DFT results

crystal  case  method  remark  lowest principal value of the static dielectric constant κ  median eigenvalue of the static permittivity tensor εs  largest principal static dielectric constant
anatase TiO2 with 2 La for Ti and 1 W for Ti in 16 formula units  lowest arrangement found, stress-free, space group P1, the ideal anatase cell's axes a ≤ b, single domain at 0 K and fixed strain  LDA  the same calculation in r2SCAN+rVV10 missed its lab check; the cell is polar, so this may be a frozen ferroelectric's response  23.5  42.9  52.1
rutile TiO2 with 1 Zn for Ti and 2 Sb for Ti in 16 formula units  lowest arrangement found, stress-free, space group P1, the ideal rutile cell's axes a ≤ b, single domain at 0 K and fixed strain  PBEsol  the same calculation in r2SCAN+rVV10 missed its lab check; the rutile cell can't hold a distortion that may lower it; a very soft mode makes the permittivity uncertain along one axis; functionals disagree on whether it's polar; the cell is polar, so this may be a frozen ferroelectric's response; undoped rutile TiO2 comes out much too soft  87.9  111  452
a (101) superlattice of rutile TiO2 and ZrO2  1 and 3 cation planes in turn, stress-free, space group Pc, the ideal rutile cell's axes, single domain at 0 K and fixed strain  r2SCAN+rVV10 with PBEsol's Born charges and ε∞  this method missed its lab check; the cell is polar, so this may be a frozen ferroelectric's response; undoped rutile TiO2 comes out much too soft  33.7  41.9  42.9
(001) superlattice composed of the perovskites BaTiO3 and BaSnO3  3 and 1 cation planes in turn, stress-free, space group Amm2, pseudocubic axes a ≤ b, single domain at 0 K and fixed strain  PBEsol  the same calculation in r2SCAN+rVV10 missed its lab check; the cell is polar, so this may be a frozen ferroelectric's response  23.7  34.8  53.7